Task: estimate the GGA-PBEsol result for UCu2P2 (space group P-3m1).
Answer: volume 16 Å³/atom